Calculated properties

crystal & system & functional & remark & result \\
\hline
dried amorphous SiO2, with strained, exposed Si and 1.4 free OH per nm² & O atom (in C8H11O2Si; bonded to C and Si; one of 2 alike) of reacted SiPh(OMe)3 (split into C8H11O2Si (on O) and CH3O (on Si)), coverage 0.69 per nm² & HSE06 ΔSCF on r2SCAN+rVV10 geometries & its lab check passed, but had no case like this; one small patch, and a learned potential made the glass; the surface is metastable, as it has a lower form; other products may be lower & binding energy E$_b$ of the oxygen 1s level with respect to the vacuum level of the surface without adsorbates (calibrated to one measured line) 536.96 eV; binding energy offset of the oxygen 1s photoemission peak from the substrate's own peak -1.20 eV \\
HfO$_2$/SiO$_2$ on Si$_{0.75}$Ge$_{0.25}$(001) pseudomorphically strained to Si & mean line of the regular O atoms inside the amorphous SiO2 on the channel's upper face in a stack & r2SCAN ΔSCF on HSE06 geometries & one small model of the interface; the alloy is an ordered stand-in & O 1s line position on the binding-energy scale (Si$_{0.75}$Ge$_{0.25}$ VBM at zero, calibrated to one measured line) 532.53 eV \\